## first transition state in the aqueous cleavage of the Si-O bond of Si(CH2OH)(OH)2-OSiH3 (a cluster model of a low-k film or a silane's monolayer) by H3PO4, 3 further explicit waters, etchant at 1 mol/L, associative path; at this point: Si-O forms
B3LYP-D4/C-PCM results
Si–O distance to the leaving group: 1.697 angstrom
imaginary frequency (absolute value): 76 1/cm
d(Si–O) of the forming bond: 2.099 angstrom
angle of the bond being formed to the leaving-group bond: 179 degrees

## intermediate in the aqueous cleavage of the Si-O bond of Si(CH3)2F-OSiH3 (a cluster model of a low-k organosilicate) by water (helped by H3PO4), 3 further explicit waters, etchant at 1 mol/L, associative path; at this point: adduct
B3LYP-D4/C-PCM results
Si–O distance to the leaving group: 1.701 angstrom

## the first transition state in the aqueous cleavage of the Si-O bond of Si(OH)F2-OSiH3 (a cluster model of SiO2) by HF, 6 further explicit waters, etchant at 1 mol/L, associative path; at this point: Si-F forms
B3LYP-D4/C-PCM results
Si–O distance to the leaving group: 1.606 angstrom
imaginary frequency (absolute value): 116 1/cm
d(Si–F) of the forming bond: 2.350 angstrom
angle of the bond being formed to the leaving-group bond: 82 degrees

## first transition state in the aqueous cleavage of the Si-O bond of Si(CH3)(OH)2-OSi(OH)3 (a cluster model of a low-k organosilicate) by H3PO4 with H3O⁺, 3 further explicit waters, etchant at 1 mol/L, its parts already together, associative path; at this point: Si-O forms and H transfer
B3LYP-D4/C-PCM results
Si–O distance to the leaving group: 1.629 angstrom
imaginary frequency (absolute value): 106 1/cm
d(Si–O) of the forming bond: 2.309 angstrom
angle of the bond being formed to the leaving-group bond: 84 degrees

## first transition state for hydrolysis of the Si-O bond of the SiO2 cluster model Si(OSiH3)F2-OSiH3 in aqueous solution, 1 further explicit water, in pure water, associative path; at this point: Si-O forms
B3LYP-D4/C-PCM results
Si–O distance to the leaving group: 1.616 angstrom
imaginary frequency (absolute value): 150 1/cm
d(Si–O) of the forming bond: 2.279 angstrom
angle of the bond being formed to the leaving-group bond: 83 degrees

## the third transition state in the aqueous cleavage of the Si-O bond of SiF3-OHf(OH)3 (a cluster model of a silicate of Hf) by H3PO4, 3 further explicit waters, etchant at 1 mol/L, associative path; at this point: Si-O breaks
B3LYP-D4/C-PCM results
Si–O distance to the leaving group: 2.593 angstrom
imaginary frequency (absolute value): 39 1/cm

## first intermediate in the aqueous cleavage of the Si-O bond of SiF3-OAl(OH)3⁻ (a cluster model of a silicate of Al) by F⁻, 3 further explicit waters, etchant at 1 mol/L, associative path; at this point: adduct
B3LYP-D4/C-PCM results
remark: continuum solvation is poor at so high a charge
Si–O distance to the leaving group: 1.606 angstrom

## second transition state in the aqueous cleavage of the Si-O bond of Si(C6H5)(OH)2-OSiH3 (a cluster model of a low-k film or a silane's monolayer) by OH⁻, 3 further explicit waters, etchant at 1 mol/L, associative path; at this point: Si-O breaks
B3LYP-D4/C-PCM results
Si–O distance to the leaving group: 2.292 angstrom
imaginary frequency (absolute value): 176 1/cm

## first transition state in the aqueous cleavage of the Si-O bond of Si(NH2)3-OSiH3 (a cluster model of silicon oxynitride) by HO2⁻ (keeping its O-O bond), 3 further explicit waters, etchant at 1 mol/L, associative path; at this point: Si-O forms and H transfer
B3LYP-D4/C-PCM results
Si–O distance to the leaving group: 1.690 angstrom
imaginary frequency (absolute value): 109 1/cm
d(Si–O) of the forming bond: 2.318 angstrom
angle of the bond being formed to the leaving-group bond: 179 degrees

## third transition state in the aqueous cleavage of the Si-O bond of SiF3-OSiH3 (a cluster model of SiO2) by water, 4 further explicit waters, in pure water, associative path; at this point: Si-O breaks and H transfer
B3LYP-D4/C-PCM results
Si–O distance to the leaving group: 2.474 angstrom
imaginary frequency (absolute value): 88 1/cm

## intermediate in the aqueous cleavage of the Si-O bond of Si(OH)3-OC(O)CH3 (a cluster model of deposited SiO2) by HF with H3O⁺, 3 further explicit waters, etchant at 1 mol/L, its parts already together, associative path; at this point: adduct
B3LYP-D4/C-PCM results
Si–O distance to the leaving group: 1.885 angstrom
silicon–fluorine distance in the new bond: 1.686 angstrom
new bond–leaving group bond angle: 176 degrees